DFT results

r2SCAN predicts that GdTaO4 (Cmc21) (remark: has imaginary modes; without LO-TO splitting) has a highest Γ-point phonon frequency of 868 cm^-1.
r2SCAN+rVV10 predicts that schmitterite (UTeO5) (Pbcm) (remark: has imaginary modes; without LO-TO splitting) has a highest Γ-point phonon frequency of 909 cm^-1.
r2SCAN+rVV10 predicts that Sn2O(C4O4)·H2O (C2/m) (remark: without LO-TO splitting) has a highest Γ-point phonon frequency of 3147 cm^-1.
r2SCAN predicts that Ag2B2SeS3 (C2) (remark: without LO-TO splitting) has a highest Γ-point phonon frequency of 656 cm^-1.
r2SCAN gives NaH3Se2O6 (P21/c) (remark: has imaginary modes; without LO-TO splitting) a highest Γ-point phonon frequency of 2848 cm^-1.
r2SCAN gives orthorhombic SrSn4 (Cmcm) (remark: without LO-TO splitting) a highest Γ-point phonon frequency of 154 cm^-1.
r2SCAN predicts that cubic LiGaRh4O8 (F-43m) (remark: without LO-TO splitting) has a highest Γ-point phonon frequency of 622 cm^-1.
r2SCAN+rVV10 gives monoclinic RbGaS2 (C2/c) (remark: without LO-TO splitting) a highest Γ-point phonon frequency of 395 cm^-1.